| crystal | symmetry | system | functional | remark | result |
|---|---|---|---|---|---|
| Fe3Al2B2 (100) surface | Cmmm | 5.8-Å-thick slab | HSE06 | doubtful: the cells may differ in a second way, such as a distortion that only some of them made, so their differences needn't come from the stated change | work function 4.1 eV |
| Zr3Nb4N7 | Cm | V_Zr^0 (site 1 of 3), 42-atom host supercell | HSE06 | - | density of states within about 0.4 eV of the Fermi level 0.149 states/eV per atom |
| NdRh2B2C (100) surface | I4/mmm | 3.8-Å-thick slab | r2SCAN | - | surface energy 1.7 J/m2 |
| HfTaS2Te2 | P3m1 | Ta_i^0, 24-atom host supercell | r2SCAN+D3(BJ) | - | density of states within about 0.4 eV of the Fermi level 0.344 states/eV per atom |
| V3GaC2 | P63/mmc | Sn_Ga, 1/8 substitution | HSE06 | - | density of states within about 0.4 eV of the Fermi level 0.392 states/eV per atom |
| Ga2AlB3As6 | Cm | B_i^0, 48-atom host supercell | HSE06 | - | theoretical widest gap near the Fermi level 0.270 eV; theoretical gap between filled and empty levels 0.270 eV; net spin moment of the cell 1 μB; largest spin moment on one atom 0.174 μB |
| ZrTiN2 | I41/amd | - | PBEsol+DMFT | - | largest lasting moment of a d shell in the paramagnet 0.143 μB; largest instantaneous moment of a d shell 1.442 μB; mass enhancement of the quasiparticles 1.175 |
| CrPd6Sn | P4/mmm | neutral Cr-on-Sn antisite, 32-atom cell | BLYP | - | density of states within about 0.4 eV of the Fermi level 1.041 states/eV per atom; spin polarisation near the Fermi level 45.14 %; net spin moment of the cell 15.07 μB; largest spin moment on one atom 3.198 μB |
| Sn2GeSi | I-42d | (110) surface, 4.3 Å film, hydrogen-capped | HSE06 | - | electron affinity 2.9 eV |
| CdCN2 | R-3m | Ge_C, 1/16 substitution | PBEsol | - | theoretical widest gap near the Fermi level 1.580 eV; theoretical gap between filled and empty levels 1.580 eV |
| FeCo5Ga6 | C2/m | Si substituting for Ga (next to 6 Co and 2 Fe), 1 in 12 | SCAN+rVV10 | doubtful: it includes the strain energy of another functional's geometry | substitution energy -0.5 eV |
| LiSrCrF6 | P312 | Cr_i^0, 27-atom supercell, referenced to the pure elements | r2SCAN | - | defect formation energy 2.3 eV |
| BaCuBiAs (100) surface | P4/nmm | 10.9-Å-thick slab | PBEsol | - | theoretical band gap 0.0 eV |
| Sn2Ge3SeTe4 | R3m | - | SCAN+rVV10 | doubtful: it includes the strain energy of another functional's geometry | energy of formation -0.1 eV/atom |
| InGaNb2O8 | P2 | - | OFR2 | - | energy of mixing from InNbO4 and GaNbO4 in the P2/c structure 13.72 meV/atom |
| Sn2GeS3Se3 | P3m1 | Cl substituting for Se (site 2 of 3), 1 in 12 | rVV10 | - | substitution energy -1.5 eV |